First-principles data

TaP (P-6m2), (11-20) surface, 16.4 Å film; GGA-PBE (remark: doubtful: it includes the strain energy of another functional's geometry); surface energy: 2.6 J/m2
HfNb2C3 (No. 12), (100) slab, 4.8 Å thick film; GGA-PBE; surface energy: 3.3 J/m2